Simulation summary

An O atom (bonded to 4 In; 3.10 Å from the defect) at an O vacancy holding one H (charge +1; as H on metal; the missing O was bonded to 4 In; nearest metals In at 1.9 Å, In at 2.1 Å, In at 2.4 Å, In at 2.6 Å and In at 3.3 Å) in a-InZnO (In:Zn = 2:1) was studied in DFT-r2SCAN (remark: not checked against measurements; a learned potential made the glass; without the cell's charged background, about 0.2 eV higher per unit of positive charge; with the core hole its sign may differ), where its initial-state O 1s binding energy relative to the average for oxygen in the defect-free film equals -0.06 eV and its O 1s binding energy shift without final-state effects, relative to the same atom in the absence of the defect equals 0.02 eV.